[DFT (r2SCAN)] MnAu3 [I4/mmm]: net moment = 1.11 μB per atom
[hybrid DFT (HSE06)] TaCo3(0001) slab [P6_3/mmc], 6.2 Å thick film: net moment = 0.60 μB per atom
[r2SCAN+D3(BJ)-ATM] K2RuCl4Br2(100) slab [I4/mmm], 10.4 Å thick film: net moment = 0.22 μB per atom
[DFT-PBEsol] wurtzite MnSe(10-10) slab, 10.8 Å thick film (remark: not the ground state; doubtful: the k-mesh, or the interpolation on it, may be too coarse): net moment = 2.47 μB per atom
[hybrid DFT (HSE06)] Al2V2O7(001) slab [C2/c], 9.7 Å thick film: net moment = 0.18 μB per atom
[DFT-PBEsol] Fe3CoPt4 [P4/mmm]: net moment = 1.48 μB per atom
[hybrid DFT (HSE06)] PtNi2 [C2/m] (remark: doubtful: the run may have ended in a false, metastable or unconverged electronic or spin state): net moment = 0.78 μB per atom
[PBEsol+SOC] PuCu2Si2 [I4/mmm] (remark: not the ground state): net moment = 0.92 μB per atom